Calculated properties

Task: estimate the PBEsol result for Fe at the Al position (FeAl) (site 4 of 4) in Ta2NbAl9 [I4/mmm, tetragonal] (sublattice concentration 1/36).
Answer: substitutional energy 1.28 eV

Q: What does PET-OMAD-S (machine-learned potential) give for Sc2Pd2Sn [P4/mbm, tetragonal]?
A: The volume per atom is 18.5 Å^3/atom.

Q: What does MACE-MPA-0 (machine-learned potential) give for LaPd7As2 [I4/mmm, tetragonal]?
A: The bulk modulus K is 112 GPa.

Task: estimate the PBEsol result for Sr substituting for Na in CsRbNa2Se2 [P4mm] (1 in 8).
Answer: substitutional energy 0.15 eV

Q: What does r2SCAN give for Li2MgSnSe2S2 [Pc, monoclinic]?
A: The ΔH_f is -1.18 eV per atom.

Task: estimate the TM result for the neutral H interstitial (H_i) in Zn2PBr [I-42d, tetragonal] (supercell size: 32 atoms).
Answer: total magnetization of the cell 1 μB and largest local magnetic moment (spin contribution) 0.199 μB

Q: What does BEEF-vdW give for vanadium at the Cr position (site 1 of 2) in Cr3C2 [Cmcm, orthorhombic] (sublattice concentration 1/18) (remark: doubtful: it includes the strain energy of another functional's geometry)?
A: The substitutional energy is -0.59 eV.

Q: What does BEEF-vdW give for Ti5Mn4Ru [P4/mmm, tetragonal]?
A: The density of states within about 0.4 eV of the Fermi energy is 1.171 states/eV per atom, the spin polarization near the Fermi level is -16.53 % and the largest local magnetic moment (spin contribution) is 0.744 μB.

Q: What does PBEsol give for the (100) surface of YScTe [P4/nmm] (6.3 Å film)?
A: The surface energy γ is 1.03 J m⁻².

Q: What does r2SCAN give for Si at the Sb position (SiSb) in Y8Sb3Te4S [R-3m, rhombohedral] (sublattice concentration 1/6)?
A: The substitutional energy is 0.38 eV.

Q: What does HSE06 give for the (10-10) surface of In6Sn [R-3] (8.1 Å film) (remark: doubtful)?
A: The vacuum work function is 3.91 eV.

Q: What does LDA give for a sheet of Mn2SSe2 [R-3m] (1 layer)?
A: The ΔH_f is -0.33 eV per atom.

Task: estimate the PBEsol result for MgHfNi4 [F-43m, cubic].
Answer: density of states within about 0.4 eV of the Fermi energy 0.761 states/eV per atom

Task: estimate the PBEsol result for the (010) surface of Zn2SiF8 [C2/m] (9.7 Å film).
Answer: IP 8.54 eV

Q: What does PBEsol give for Ge at the C position (GeC) in MnCO3 [P2/c, monoclinic] (sublattice concentration 1/6) (remark: not the ground state)?
A: The substitutional energy is 0.96 eV.

Q: What does r2SCAN give for Zr6CoIn2 [P-62m]?
A: The cell parameter a is 8.106 Å, the lattice parameter c is 3.405 Å, the density is 7.163 g/cm3, the average nearest-neighbour interatomic distance is 2.830 Å and the Zr–neighbour distance averaged over the 2 closest atoms is 2.806 Å.